DFT results

NaCu2SiS2F3 (space group P-4), element: Si by an NMR calculation (GIPAW in r²SCAN-L) -> largest span of ²⁹Si's shielding 38 ppm